Computed values

compound, symmetry, functional, relative increase in electrical resistivity with temperature at 300 K [% per K], specific electrical resistance at 77 K [uOhm cm], 8 nm wire resistivity at 300 K along the best of three axes [uOhm cm], current-weighted electron mean free path at 300 K [nm], Drude relaxation time at 300 K [fs], electronic thermal conductivity LσT at 300 K (Wiedemann–Franz) [W/mK]
TiNiP, Pnma, r2SCAN meta-GGA, 0.39, 9.2, 78, 2.5, 12, 8.5
AuSn, Pnma, PBEsol + SOC, 0.34, 4.0, 24, 6.0, 5.5, 41